Simulation summary

DFT-LDA predicts that Sc4CSeS2 [P2/m] has a mean density of states in a window of roughly ±0.2 eV centred on EF of 0.350 states/eV per atom.
r2SCAN meta-GGA predicts that tetragonal In2Ni [I4/mcm, No. 140] (on the lattice of IrIn2) has a mean density of states in a window of roughly ±0.2 eV centred on EF of 0.503 states/eV per atom.